{"compound": "Sc4ZrO", "space_group": "C2/c, no. 15", "system": "uniaxial strain ∥ [100]: +4.5%, transverse dimensions constant", "method": "r2SCAN", "density of states within about 0.4 eV of the Fermi level [states/eV per atom]": 1.111, "energy relative to the unstrained cell [meV/atom]": 17.36, "uniaxial stress, positive in tension [GPa]": 6.045}